{"formula": "CdSn₂O₅", "sg": "Cmcm", "xc": "HSE06 hybrid DFT", "formation energy from the elements [eV per atom]": -1.47}